Task: estimate the r2SCAN result for cubic Co2FeMn (space group No. 225).
Answer: largest atomic moment 3.15 μB, magnetisation 2.31 T, size of the spin polarisation at Fermi level 21 % and lead of parallel spins over the best other order 244 meV per magnetic atom

Q: What does r2SCAN give for orthorhombic Fe4Ba2AsP3 (space group No. 38)?
A: The largest atomic moment is 2.66 μB, the magnetisation is 0.00 T, the size of the spin polarisation at Fermi level is 0.0 % and the lead of parallel spins over the best other order is -303 meV per magnetic atom.

Q: What does PBE give for monoclinic bismuth antimonate (space group No. 15)?
A: The density is 7.89 g/cm³, the energy above competing phases is -74 meV/atom and the cohesive energy is 4.28 eV/atom.

Q: What does r2SCAN give for KLaTc2O6 (space group Pmma)?
A: The largest atomic moment is 1.50 μB and the lead of parallel spins over the best other order is -351 meV per magnetic atom.

In experiments on AgK3O2 (P212121), the density is 3.45 g/cm³ (single crystal).
Task: estimate the HSE06 result for tetragonal AgK3O2 (space group No. 132).
Answer: computed least direct gap 2.92 eV and density 3.47 g/cm³

Task: estimate the PBE0 result for elpasolite LuNaCs2F6.
Answer: computed least direct gap 9.62 eV, density 5.15 g/cm³ and energy above competing phases -24 meV/atom

Q: What does r²SCAN+U give for monoclinic WMn2F7 (space group No. 5)?
A: The formation energy is -2.7 eV per atom.

Task: estimate the r2SCAN result for tetragonal CuLaBaTlO5 (space group No. 99).
Answer: largest atomic moment 0.49 μB, magnetisation 0.00 T and lead of parallel spins over the best other order -73 meV per magnetic atom

Task: estimate the r2SCAN result for AgFe3Cr2S8 (space group Imm2).
Answer: density 4.12 g/cm³, energy above competing phases 58 meV/atom, cohesive energy 4.03 eV/atom and states at Fermi level 0.27 per eV per atom

Task: estimate the r²SCAN+rVV10 result for K3CdTl12 (space group Fm-3).
Answer: density 8.77 g/cm³, cohesive energy 2.05 eV/atom and states at Fermi level 0.578 per eV per atom

Task: estimate the G0W0 with the Bethe-Salpeter equation (from r²SCAN) result for monoclinic NdKSiS4 (space group No. 4) (remark: 4f levels left out).
Answer: energy of the lowest direct exciton by G0W0 and the Bethe-Salpeter equation 4.00 eV and computed binding energy of the exciton that the optical gap counts 0.57 eV

Q: What does r2SCAN give for NaHgAuO2 (space group Cc)?
A: The formation energy is -0.6 eV per atom.

Q: What does r2SCAN give for hexagonal SnAuLa (space group No. 189) (spin-restricted)?
A: The volume is 26 Å³ per atom.

Experiment gives Mg2NiH4 (C2/c) a density of 2.72 g/cm³.
Task: estimate the r2SCAN result for Mg2NiH4 (space group C2/c).
Answer: density 2.77 g/cm³, energy above competing phases -57 meV/atom and cohesive energy 2.79 eV/atom

Q: What does HSE06+D3 give for orthorhombic Sn2Hf2Se5S (space group No. 31)?
A: The volume is 25 Å³ per atom.

Task: estimate the PBE result for monoclinic RuTb2Ge2 (space group No. 12).
Answer: density 8.91 g/cm³, energy above competing phases -5 meV/atom and states at Fermi level 0.64 per eV per atom